## orthorhombic BaTiO3 (100)/tetragonal SrO2 (001) interface
r2SCAN+rVV10 results
shortest distance across the interface: 1.93 Å
dipole-induced potential shift at the interface: 0.38 eV

## cubic ZnAl2O4 (111)/trigonal GeO2 (10-10) interface
r2SCAN+rVV10 results
shortest distance across the interface: 1.80 Å